formula  space group  case  theory  refractive index at 589 nm with excitons  measured
Ca2Ga2O5  Ima2  (001) biaxial strain, ε = -2%  G0W0+BSE  1.872  -
Na2ZnSnSe4  I-42m  -  G0W0+BSE  2.819  -
Sc2Ti2O7  Fd-3m  -  HSE06+BSE  2.432  -
pyrite PtN2  -  -  HSE06+BSE  4.603  -
Mg2SnSiN4  I-42m  -  HSE06+BSE  2.319  -
SrZrO3  Cmcm  sheared by +5.4% between the [100] and [001] axes  HSE06+BSE  2.169  -
LiAlO2  I-42d  I-42d ordering  HSE06+BSE  1.727  LiAlO2 (phase not stated): refractive index 1.6038 (at 589 nm, least principal value)
Y3GaO6  Cmc21  (001) biaxial strain, ε = +2%  HSE06+BSE  2.048  -
Pb2Sc2O5  C2/m  -  HSE06+BSE  2.553  -
ordered BaI1.5Br0.5  P-3m1  -  HSE06+BSE  2.242  -
Mg4SiGeO8  F-43m  -1.5% biaxial strain in the (001) plane  HSE06+BSE  1.778  -
BTe  Fmm2  +3.38% shear strain between [010] and [100]  HSE06+BSE  3.337  -
HfO2  Pbcn  ε_[001] = +0.75%, uniaxial  G0W0+BSE  2.142  unstrained HfO2 (phase not stated): refractive index 2.08 (at 480 nm)
HgWO4  I41/a  -  HSE06+BSE  2.358  -
ilmenite-type MgGeO3  -  -  HSE06+BSE  1.921  MgGeO3 (phase not stated): refractive index 1.741 (at 589 nm, least principal value)
A-type Y2O3  P-3m1  -3.6% uniaxial strain along [1-100]  HSE06+BSE  2.161  unstrained Y2O3 (bixbyite, Ia-3): refractive index 1.91 (at 589 nm)
SbPbF7  P-1  P = 4 GPa  HSE06+BSE  1.818  -
K2NiF4-type Ca2GeO4  -  ε_biax = +1.5% in the (001) plane, all other strains zero  HSE06+BSE  2.033  -
YZrSbO6  P-31m  -  HSE06+BSE  2.023  -
SnF4  C2/c  -  HSE06+BSE  1.683  -
LiSbO2  P21/m  -  HSE06+BSE  2.253  -
La2Sc3LuO9  P3m1  -  HSE06+BSE  2.155  -
ZrO2  P42/nmc  +1.5% shear strain between [100] and [001]  HSE06+BSE  2.336  ZrO2 (tetragonal, P42/nmc): refractive index 2.05 (film, visible region, approximate)
NiPbH6  R-3m  -  HSE06+BSE  3.342  -
As3N5  C2/c  -  HSE06+BSE  2.212  -
MgAlInHfO6  R3  -  HSE06+BSE  1.968  -
Zn2Sb2O7  C2/m  -  G0W0+BSE  1.863  -
MgBe3Se4  P-43m  -  HSE06+BSE  2.582  -
BaCa5O6  C2/m  -  HSE06+BSE  2.008  -
CaIrO3-type Al2O3  Cmcm  -  G0W0+BSE  1.770  Al2O3 (sapphire, R-3c): refractive index 1.768 (single crystal, at 589.29 nm, 298 K)
LaHO2  P21/m  -  HSE06+BSE  2.005  refractive index 1.798 (at 589 nm)
SrSiO3  Pm-3m  -1.5% biaxial strain in the (001) plane  HSE06+BSE  1.973  unstrained SrSiO3 (monoclinic): refractive index 1.599 (at 589 nm, smaller of two listed indices)